{"compound": "α-cristobalite SiO2(101) with 4.9 single silanols per nm²", "system": "band of the O-H stretch of weakly hydrogen-bonded OH bonded to Si (the lower in wavenumber of 2 such; 2 modes per cell) at the reacting site before the step Mo(CO)6 → Mo(CO)5* + CO, 1.6 nm² cell", "method": "r2SCAN+rVV10", "remark": "such values missed their lab check in r2SCAN+rVV10", "harmonic wavenumber (intensity-weighted mean) [cm-1]": 3697, "harmonic wavenumber with D in place of H [cm-1]": 2693}
{"compound": "wurtzite AlN", "space_group": "P63mc", "system": "interstitial N next to interstitial N, charge -2, Cs symmetry, local vibrational mode: the 2nd highest of 2, an asymmetric N-N-Al stretch", "method": "RPBE at r2SCAN's lattice", "harmonic wavenumber [cm-1]": 1014}
{"compound": "bare Ru(0001) surface", "system": "band of the symmetric Co-C stretch of CH bonded to two C and Co (one mode per cell) at the reacting site after the step CoCp(CO)2 → Co(C5H5)(CO)* + CO*, A_cell = 1.0 nm²", "method": "rev-vdW-DF2", "remark": "such values missed their lab check in r2SCAN+rVV10; the product may have lower forms", "harmonic wavenumber [cm-1]": 388}
{"compound": "GaN", "system": "P_N–F_i center, charge +3, C1 symmetry, local vibrational mode: the 2nd highest of 5, in a phonon gap", "method": "PBEsol at r2SCAN's lattice", "remark": "its lab check passed, but had no case like this; the structure may be metastable in r2SCAN", "harmonic wavenumber [cm-1]": 460}
{"compound": "bixbyite Y2O3", "system": "point defect N_O, charge +4, C1 symmetry, local vibrational mode: the 3rd highest of 3, mostly of atoms other than the defect's N", "method": "HSE06 at r2SCAN's lattice", "remark": "its lab check passed, but had no case like this", "harmonic wavenumber [cm-1]": 718}
{"compound": "zinc-blende GaP", "space_group": "F-43m", "system": "N on P's site next to Si on Ga's site, charge -1, Cs symmetry, local vibrational mode: the 2nd highest of 8", "method": "RPBE at r2SCAN's lattice", "harmonic wavenumber (64-site cell, one k-point) [cm-1]": 560}
{"compound": "hydroxylated α-Al2O3(0001), with 15.3 bridging OH per nm²", "system": "band of the Al-O stretch of OH bonded to two Al and Hf (one mode per cell) at the reacting site before the step O-HfCl3* + H2O → O-HfCl2(OH)* + HCl (earlier: HfCl4 binds at O-H and loses Cl as HCl), 1.4 nm² cell", "method": "PBEsol", "remark": "such values missed their lab check in r2SCAN+rVV10; less sure, as it couples to atoms that were held", "harmonic wavenumber [cm-1]": 612}
{"compound": "4H-SiC", "system": "complex formed by phosphorus on the silicon site and vanadium on the silicon site, 4H polytype, charge +1, C1 symmetry, local vibrational mode: the only one, mostly of atoms other than the defect's P, in a phonon gap", "method": "r²SCAN", "remark": "its lab check passed, but had no case like this", "harmonic wavenumber [cm-1]": 683, "harmonic wavenumber (¹³C in place of ¹²C at a C 1.79 Å from the defect's P) [cm-1]": 668}
{"compound": "amorphous InGaZnO4 slab bearing 6.9 OH per square nanometer of surface", "system": "band of the bend of OH bonded to Ga and In (the lower in wavenumber of 2 such; one mode per cell) at the reacting site after the step O-ZrCl3* + H2O → O-ZrCl2(OH)* + HCl (earlier: ZrCl4 binds at O-H and loses Cl as HCl), A_cell = 1.2 nm²", "method": "rev-vdW-DF2", "remark": "such values missed their lab check in r2SCAN+rVV10; one small patch, and a learned potential made the glass; other bonds also changed, which the equation doesn't show; the product may have lower forms", "harmonic wavenumber [cm-1]": 835}
{"compound": "bare Ir(111)", "system": "gain peak (mostly the symmetric C-H stretch of CH3 bonded to C) in the infrared difference spectrum (after less before, reacting groups only, field normal to the surface, 20 cm-1 line width) of the step ZnEt2 → ZnEt* + Et*, 1.0 nm² cell", "method": "r2SCAN+rVV10", "remark": "such values missed their lab check in r2SCAN+rVV10; noisy force constants; the product may have lower forms", "harmonic wavenumber [cm-1]": 2987}
{"compound": "bare W(110)", "system": "band of the W-O stretch of O bonded to Mo and three W (mixed with the Mo-O stretch of O bonded to Mo and three W; the 2nd highest in wavenumber of 3 such; 2 modes per cell) at the reacting site after the step MoO2Cl* → MoO2* + Cl* (earlier: MoO2Cl2 dissociates at its bond to Cl), 1.1 nm² cell", "method": "rev-vdW-DF2", "remark": "such values missed their lab check in r2SCAN+rVV10; other bonds also changed, which the equation doesn't show; the product may have lower forms", "harmonic wavenumber (intensity-weighted mean) [cm-1]": 388}
{"compound": "bare Si(100), with buckled dimers (p(2×2))", "system": "band of the Si-Si stretch of Si bonded to three C and Si (mixed with the motion of the slab's own bonds; one mode per cell) at the reacting site after the step SiMe3(NMe2) → SiMe3* + NMe2*, 1.2 nm² cell", "method": "PBEsol", "remark": "the product may have lower forms", "harmonic wavenumber [cm-1]": 443}
{"compound": "bare Mo(110) surface", "system": "band of the umbrella of CH3 bonded to C (mixed with the antisymmetric deformation of CH3 bonded to C; the lower in wavenumber of 2 such; one mode per cell) at the reacting site before the step Et* + H* → C2H6 (earlier: C2H6 dissociates at a bond to H), A_cell = 1.1 nm²", "method": "PBEsol", "remark": "such values missed their lab check in r2SCAN+rVV10", "harmonic wavenumber [cm-1]": 1359}
{"compound": "A-La2O3", "system": "Y_La–H_i center, charge -1, Cs symmetry, local vibrational mode: the 3rd highest of 4", "method": "r²SCAN", "harmonic wavenumber [cm-1]": 754, "harmonic wavenumber (70-site cell, one k-point) [cm-1]": 754, "harmonic wavenumber (D in place of the defect's H) [cm-1]": 597}
{"compound": "HfO2", "space_group": "Pca21", "system": "C_O–V_O center, charge +3, at a 3-fold site of O and a 4-fold site of O, C1 symmetry, local vibrational mode: the only one, mainly a stretch of O-C", "method": "RPBE at r2SCAN's lattice", "remark": "its lab check passed, but had no case like this", "harmonic wavenumber [cm-1]": 1029}
{"compound": "zinc-blende InP", "space_group": "F-43m", "system": "P on In's site next to a vacancy of In, charge -1, Cs symmetry, local vibrational mode: the highest of 10 found about its light atoms, mainly a stretch of P-P", "method": "PBEsol at r2SCAN's lattice", "remark": "further local modes may be missing", "harmonic wavenumber (64-site cell, one k-point) [cm-1]": 405}
{"compound": "β-Si3N4(0001) with surface densities of 6.0 nm⁻² for NH2 and 6.0 nm⁻² for NH", "system": "band of the C-C stretch of CH2 bonded to two C (mixed with the bend of CH bonded to two C and Ru; C-C stretch of CH bonded to two C and Ru; one mode per cell) at the reacting site after the step Ru(chd)(CO)3 → Ru(chd)(CO)2* + CO (chd = 1,3-cyclohexadiene), A_cell = 1.5 nm²", "method": "r2SCAN+rVV10", "remark": "such values missed their lab check in r2SCAN+rVV10; the product may have lower forms", "harmonic wavenumber [cm-1]": 890, "harmonic wavenumber with D in place of H [cm-1]": 721}
{"compound": "CuAu-I ordered InGaAs2", "space_group": "P-4m2", "system": "Be on Ga's site next to Te on As's site, In and Ga in alternate (001) planes (the real alloy is mostly random), charge 0, Cs symmetry, local vibrational mode: the 2nd highest of 3", "method": "r²SCAN", "harmonic wavenumber [cm-1]": 460, "harmonic wavenumber (64-site cell, one k-point) [cm-1]": 448}
{"compound": "Ge", "system": "Al_Ge–F_i center, at the measured lattice, charge 0, C1 but nearly Cs symmetry, local vibrational mode: the 2nd highest of 4, an asymmetric Ge-Al-Ge stretch", "method": "r²SCAN", "remark": "the cell may be too small", "harmonic wavenumber [cm-1]": 409, "harmonic wavenumber (64-site cell, one k-point) [cm-1]": 411}
{"compound": "hydroxylated bixbyite In2O3(111) surface with 3.4 bridging OH/nm²", "system": "band of the rock of CH3 bonded to Si (mixed with the antisymmetric Si-C stretch of CH3 bonded to Si; the 3rd highest in wavenumber of 3 such; 2 modes per cell) at the reacting site after the step O-H* + SiMe3(NMe2) → O-SiMe3* + HNMe2, A_cell = 1.8 nm²", "method": "rev-vdW-DF2", "remark": "such values missed their lab check in r2SCAN+rVV10; the product may have lower forms", "harmonic wavenumber (intensity-weighted mean) [cm-1]": 656}
{"compound": "2H-MoS2", "space_group": "P63/mmc", "system": "Se_S–H_i center, 2H polytype, at the measured lattice, charge -1, Cs symmetry, local vibrational mode: the 3rd highest of 3, a bend or wag of H across its bond to S", "method": "RPBE", "harmonic wavenumber [cm-1]": 621}